First-principles data

Crystal & Space group & Functional & Onset of direct absorption at 1 per μm [eV] & Calculated onset above band gap [eV] & Onset of direct absorption at 10 per μm [eV] & Direct absorption at 589 nm [per μm] & Efficiency of an ideal solar cell 0.5 μm thick by direct absorption [%] \\
\hline
C$_{7}$H$_{4}$CoO$_{2}$S & No. 15 & r2SCAN+rVV10 shifted to the HSE06 gap & 3.12 & 0.01 & 3.31 & 0.00 & 3.2 \\